Simulation summary

| Formula | Space group | Functional | Computed E_gap [eV] |
|---|---|---|---|
| tetragonal YMg2Si2 | I4/mmm | HLE17 | 0.0 |